Computed values

Cd7MgO8 in P3m1, no. 156 was studied in AMSET without the carriers' screening of phonons (r²SCAN's bands fitted to HSE06's, with spin-orbit coupling), where its ratio of POP to total scattering rate for holes in the pristine crystal at T = 600 K equals 79 %, its ratio of the maximum p-type power factor along the best axis to the worst-axis power factor at the same carrier concentration (AMSET, 600 K) equals 1.3, its maximum p-type power factor along the best axis at 600 K from AMSET equals 6.7 μW/(cm K²), its hole conductivity σp from AMSET (10¹⁹ holes/cm³, 600 K) equals 4 S/cm and its hole mobility at p = 10¹⁹ cm⁻³ and 600 K (AMSET) equals 2 cm2/V·s.
Sr5As3Cl in P6_3/mcm, no. 193 was studied in AMSET without the carriers' screening of phonons (r²SCAN's bands fitted to HSE06's, with spin-orbit coupling), where its ratio of POP to total scattering rate for holes in the pristine crystal at T = 600 K equals 99 %, its ratio of the maximum p-type power factor along the best axis to the worst-axis power factor at the same carrier concentration (AMSET, 600 K) equals 3.9, its maximum p-type power factor along the best axis at 600 K from AMSET equals 4.7 μW/(cm K²), its hole conductivity σp from AMSET (10¹⁹ holes/cm³, 600 K) equals 48 S/cm and its hole mobility at p = 10¹⁹ cm⁻³ and 600 K (AMSET) equals 30 cm2/V·s.